Calculated properties

| crystal | space group | case | method | remark | result |
|---|---|---|---|---|---|
| A-La2O3 | - | Zr on the La site neighboring F on the O site (ZrLa–FO), in its lowest form at each charge | DD-r²SCAN | not checked against measurements | (2+/+) thermodynamic transition level above the valence band edge 5.14 eV; pressure coefficient of the (+2/+1) charge transition level with respect to the valence band edge 4 meV/GPa; d[EC − ε(+2/+1)]/dP -1 meV/GPa |
| (101) surface of α-cristobalite SiO2 with a single-silanol density of 4.9 nm⁻² | - | C atom (in C4H10AlO3; bonded to 3 H and C) of the adsorbed product of the step O-AlEt2* + O3 → O-AlEt(CH2CH2-OOOH)* (earlier: AlEt3 monomer binds at O-H and loses Et as C2H6), coverage 0.61 per nm² | HSE06 ΔSCF on r²SCAN+rVV10 geometries | its lab check passed, but had no case like this; the product may have lower forms | C 1s BE (vs. E_vac of the adsorbate-free surface, one-point calibration to experiment) 290.06 eV |
| surface reaction CH3CH2I* → CH2CH2I* + H* on the (111) face of rhodium at an initial methylcyclopentadienyl (MeCp) coverage of 1.9 nm⁻² | - | 1.57 nm² cell | RPBE//rev-vdW-DF2 | only an estimate, as no saddle converged; a reactant or product has no intact minimum; the clean surface's cell may differ in width; further bonds break past the saddle | change in transition-state energy from the clean surface, with both energies relative to the gas 1.51 eV |
| Al(CH3)3 adsorbed on Al-terminated θ-CuAl2(001) precovered with 1.1 iPr-amd per nm² | - | 1.83 nm² cell, iPr-amd: N,N'-diisopropylacetamidinate | rev-vdW-DF2 | - | minimum Al-Al bond length between adsorbate and surface 2.70 angstrom; shortest adsorbate-to-substrate C–Al bond distance 2.27 angstrom; length of the longest Al-C bond within the adsorbed species 2.15 angstrom |
| amorphous In-Ga-O with In:Ga = 1:1 | - | In atom (neighbours O at 2.15, 2.15, 2.16, 2.26, 2.30 and 2.37 Å; nearest metal Ga at 3.04 Å; 3.56 Å from the defect) at interstitial H (charge +1; as a hydroxyl; nearest metals Ga at 2.4 Å, Ga at 2.4 Å, In at 2.8 Å, In at 2.9 Å and Ga at 3.0 Å) | LAK ΔSCF on r²SCAN geometries | not checked against measurements; a learned potential made the glass; includes a lasting rearrangement of the glass; without the cell's charged background, about 0.2 eV higher per unit of positive charge | In 3d core-level binding energy shift relative to the In average in the defect-free film 0.50 eV |
| a-InGaZnO4 (low density, 5.24 g/cc) | - | O atom (neighbours Ga at 1.90 Å (which has 4 O), Ga at 1.93 Å (5 O), In at 2.06 Å (4 O); 2.32 Å from the defect) at an O vacancy (charge +2; the missing O was bonded to 1 In, 1 Ga and 1 Zn; nearest metals Ga at 2.1 Å, In at 2.4 Å, Zn at 2.4 Å, Zn at 2.8 Å and In at 3.2 Å), 1 eV broadening, energy scale calibrated to ZnO's measured peak | r²SCAN with half a core hole | not checked against measurements; a learned potential made the glass | O K-edge XANES peak height (absolute cross section, peak 1 of 2) 1.16 Mb; O K-edge XAS peak cross-section (peak 2 of 2) 1.00 Mb |
| orthorhombic AlLuSi | Cmcm | (100) top surface, current in that plane and perpendicular to [001], single crystal with fully diffuse surfaces | r²SCAN + a Boltzmann size-effect model | not checked against measurements; its bulk resistivity comes from a calculation that missed its lab check | film resistivity ρ at t = 5 nm, T = 295 K 68.4 μΩ cm; film resistivity ρ at t = 10 nm, T = 295 K 47.9 μΩ cm; film resistivity ρ at t = 20 nm, T = 295 K 36.6 μΩ cm |
| unsupported (011) nanosheet comprising 8 cationic layers of orthorhombic Pca21-Hf0.5Zr0.5O2 | - | polar axis c, Hf and Zr in alternate planes, at -1.5% biaxial strain, bare | r²SCAN+rVV10 | not checked against measurements; it may have no barrier to the lower form; only metastable | mean bond length of oxygen with 2 cation neighbours on the positively polarised face 2.00 angstrom; average Bader charge of O_2c on the P+ surface -1.27 e; mean bond length of oxygen with 3 cation neighbours on the positively polarised face 2.13 angstrom; average Bader charge of O_3c on the P+ surface -1.32 e |